Simulation summary

[r²SCAN] HfNi2Pd [P4/mmm]: ρλ along the worst axis = 66.4 ×10⁻¹⁶ Ω m²
[r2SCAN+rVV10] PtBaTe [No. 187] (remark: metallic, and in good metals electrons carry most of the heat): Pugh's ratio B/G = 2.20, longitudinal sound velocity = 3.47 km/s, transverse speed of sound = 1.84 km/s, Debye velocity = 2.06 km/s, Debye temperature = 200 K, amorphous limit of the lattice thermal conductivity = 0.42 W/m-K
[r²SCAN] AlRhF6 [R-3]: slope of E_g versus pressure = 51.4 meV/GPa, computed slope of E_g versus the natural logarithm of volume = -2.64 eV, computed hydrostatic deformation potential of the lowest direct gap (dE/d ln V) = -2.64 eV, bulk modulus (K) = 51.3 GPa
[r2SCAN+rVV10] Ag4Sr2Sb3As [No. 115]: Re ε_r at 633 nm wavelength = 9.2, ε_2 at 633 nm = 6.2